Calculated properties

At the binary-encounter-Bethe (BEB) theory on G0W0 levels//ωB97X-D3(BJ) level, gaseous GaFI (name: fluoroiodogallium) (remark: not checked against measurements) shows a total electron-impact ionization cross section at 10 eV of 0.0791 Å², a total electron-impact ionization cross section at 12 eV of 0.826 Å², a total electron-impact ionization cross section at 15 eV of 2.26 Å², a total electron-impact ionization cross section at 20 eV of 4.44 Å², a total electron-impact ionization cross section at 30 eV of 7.11 Å² and a total electron-impact ionization cross section at 50 eV of 9.06 Å².

According to binary-encounter-Bethe (BEB) theory on G0W0 levels//ωB97X-D3(BJ), gaseous Rh(hfac)(CO) (name: carbonyl(hexafluoroacetylacetonato)rhodium) (remark: not checked against measurements) has a total electron-impact ionization cross section at 10 eV of 0.319 Å², a total electron-impact ionization cross section at 12 eV of 1.23 Å², a total electron-impact ionization cross section at 15 eV of 2.83 Å², a total electron-impact ionization cross section at 20 eV of 6.90 Å², a total electron-impact ionization cross section at 30 eV of 14.9 Å² and a total electron-impact ionization cross section at 50 eV of 23.2 Å².

According to binary-encounter-Bethe (BEB) theory on G0W0 levels//ωB97X-D3(BJ), gaseous Ir(CO)(NO) (name: carbonyl(nitrosyl)iridium) (remark: not checked against measurements) has a total electron-impact ionization cross section at 10 eV of 0.333 Å², a total electron-impact ionization cross section at 12 eV of 1.39 Å², a total electron-impact ionization cross section at 15 eV of 2.87 Å², a total electron-impact ionization cross section at 20 eV of 5.34 Å², a total electron-impact ionization cross section at 30 eV of 9.09 Å² and a total electron-impact ionization cross section at 50 eV of 12.3 Å².

At the binary-encounter-Bethe (BEB) theory on G0W0 levels//ωB97X-D3(BJ) level, gaseous VS2 (name: vanadium disulfide) (remark: not checked against measurements) shows a total electron-impact ionization cross section at 10 eV of 0.251 Å², a total electron-impact ionization cross section at 12 eV of 1.65 Å², a total electron-impact ionization cross section at 15 eV of 3.90 Å², a total electron-impact ionization cross section at 20 eV of 6.66 Å², a total electron-impact ionization cross section at 30 eV of 10.1 Å² and a total electron-impact ionization cross section at 50 eV of 12.2 Å².

According to binary-encounter-Bethe (BEB) theory on G0W0 levels//ωB97X-D3(BJ), gaseous CoF(CO) (name: carbonylfluorocobalt) (remark: not checked against measurements) has a total electron-impact ionization cross section at 10 eV of 0.0412 Å², a total electron-impact ionization cross section at 12 eV of 0.260 Å², a total electron-impact ionization cross section at 15 eV of 0.878 Å², a total electron-impact ionization cross section at 20 eV of 2.19 Å², a total electron-impact ionization cross section at 30 eV of 4.48 Å² and a total electron-impact ionization cross section at 50 eV of 6.81 Å².

According to binary-encounter-Bethe (BEB) theory on G0W0 levels//ωB97X-D3(BJ), gaseous GaCl(OH2) (name: aquachlorogallium) (remark: not checked against measurements) has a total electron-impact ionization cross section at 10 eV of 0.132 Å², a total electron-impact ionization cross section at 12 eV of 0.751 Å², a total electron-impact ionization cross section at 15 eV of 2.13 Å², a total electron-impact ionization cross section at 20 eV of 4.28 Å², a total electron-impact ionization cross section at 30 eV of 7.03 Å² and a total electron-impact ionization cross section at 50 eV of 9.17 Å².

At the binary-encounter-Bethe (BEB) theory on Hartree-Fock orbitals with an ωB97M-V threshold level, gaseous Sn(acac)2 (name: bis(acetylacetonato)tin) (remark: not checked against measurements) shows a total electron-impact ionization cross section at 10 eV of 0.812 Å² and a total electron-impact ionization cross section at 12 eV of 2.02 Å².

At the binary-encounter-Bethe (BEB) theory on Hartree-Fock orbitals with an ωB97M-V threshold level, gaseous PdCl2(cod) (name: dichloro(1,5-cyclooctadiene)palladium) (remark: not checked against measurements) shows a total electron-impact ionization cross section at 10 eV of 0.325 Å², a total electron-impact ionization cross section at 12 eV of 1.67 Å², a total electron-impact ionization cross section at 15 eV of 4.55 Å², a total electron-impact ionization cross section at 20 eV of 10.5 Å², a total electron-impact ionization cross section at 30 eV of 19.4 Å² and a total electron-impact ionization cross section at 50 eV of 27.3 Å².

At the binary-encounter-Bethe (BEB) theory on G0W0 levels//ωB97X-D3(BJ) level, gaseous RuCl2(OH) (name: dichloro(hydroxo)ruthenium) (remark: not checked against measurements; a ground state's spin is unsure) shows a total electron-impact ionization cross section at 10 eV of 0.0186 Å², a total electron-impact ionization cross section at 12 eV of 0.415 Å², a total electron-impact ionization cross section at 15 eV of 2.23 Å², a total electron-impact ionization cross section at 20 eV of 5.53 Å², a total electron-impact ionization cross section at 30 eV of 9.89 Å² and a total electron-impact ionization cross section at 50 eV of 13.4 Å².

According to binary-encounter-Bethe (BEB) theory on G0W0 levels//ωB97X-D3(BJ), gaseous SiEtCl2 (name: dichloro(ethyl)silicon) (remark: not checked against measurements) has a total electron-impact ionization cross section at 10 eV of 0.161 Å², a total electron-impact ionization cross section at 12 eV of 0.461 Å², a total electron-impact ionization cross section at 15 eV of 2.28 Å², a total electron-impact ionization cross section at 20 eV of 6.18 Å², a total electron-impact ionization cross section at 30 eV of 11.5 Å² and a total electron-impact ionization cross section at 50 eV of 15.4 Å².